gaseous Sn(vinyl)3, name: trivinyltin | binary-encounter-Bethe (BEB) theory on G0W0 levels//ωB97X-D3(BJ) (remark: not checked against measurements) | electron energy at the peak of the ionisation cross section: 66 eV
near-interface O dangling bond bonded to two Hf for a-HfO$_2$ on 1L-MoS$_2$, depth in a-HfO$_2$ = 1.2 Å, relative to interface 2 | r2SCAN+rVV10 (remark: one site in one model; shallow levels aren't counted) | stable defect charge at E$_F$ = E$_V$ of 1L-MoS$_2$: 0.00 e | stable charge state with the Fermi level at the conduction band minimum of monolayer MoS$_2$: -1 e
tetragonal Ta$_4$N$_5$ in I4/m, dissolved Ge, chemical potentials bounded by the elemental phases or spontaneous vacancy formation, competing compounds not considered | RPBE on r2SCAN geometries (remark: not checked against measurements; this route is in doubt) | equilibrium activation energy for diffusion by the interstitial mechanism, relative to its most stable site (Ta-rich limit): 4.93 eV | equilibrium activation energy for diffusion by the interstitial mechanism, relative to its most stable site (N-rich limit): 5.54 eV
NH$_2$/NH-terminated β-Si$_3$N$_4$(10$\bar{1}$0) (4.5 NH$_2$/nm², 4.5 NH/nm²), etch step (*N)3Si(NH2) + HCl(g) → (*N)3SiCl + NH3(g) (HCl replacing NH2), periodic slab with a lateral area of 1.32 nm² | HSE06-D3(BJ)//r2SCAN+rVV10 with a CCSD(T) cluster correction (remark: r2SCAN+rVV10 missed its lab check on barriers; a higher saddle may lie on the way; a lower path may exist; the saddle covers only a later part of the step; the saddle covers only part of the step) | energy barrier for the back reaction from the adsorbed product complex: 0.72 eV
amorphous Ga-Zn oxide (Ga:Zn = 5:1), Ga atom (bonded to 5 O at 1.87 to 2.23 Å), defect-free, quenched sample 8 | r2SCAN (remark: such values missed their lab check; a learned potential made the glass) | ⁷¹Ga quadrupole coupling C_Q (eQV_zz/h): -14.2 MHz | quadrupolar asymmetry parameter η$_Q$: 0.61
tetragonal MoSi$_2$ in I4/mmm, cleavage through a sheet of O on Si sites in the (001) plane, C11b-type structure, O coverage 2.44 nm⁻² (1 per 4 in-plane primitive cells), neutral supercell, cut across a 1.33 Å interplanar gap, both faces Si-terminated | PBEsol on rescaled r2SCAN geometries (remark: not checked against measurements) | change in relaxed work of separation per O atom (bulk-to-surface segregation energy, negative if embrittling): -4.60 eV | relative shift of the relaxed separation work from the pure-crystal value: -34.3 % | relaxed cleavage energy (sum over both faces): 3.47 J/m^2
wurtzite GaN in P63mc, O on N's site next to Sn on Ga's site, in its lowest form at each charge | r2SCAN (remark: not checked against measurements) | lowest principal elastic dipole moment at charge 0 (positive sign: defect expands the lattice): 9.8 eV | P$_2$ (q = 0), elastic dipole tensor eigenvalue with P$_1$ ≤ P$_2$ ≤ P$_3$ (positive for expansion): 9.9 eV | P$_1$ in the 0 charge state (elastic dipole principal values ordered P$_1$ ≥ P$_2$ ≥ P$_3$, positive for dilatation of the crystal): 17.6 eV
amorphous oxide of In and Ga in the atomic ratio 3:1, In atom (bonded to 4 O at 2.00 to 2.22 Å), quenched sample no. 7, free of defects | r2SCAN (remark: such values missed their lab check, which had only other elements; a learned potential made the glass) | QCC C_Q for In-115: -417 MHz | quadrupolar asymmetry parameter η$_Q$: 0.75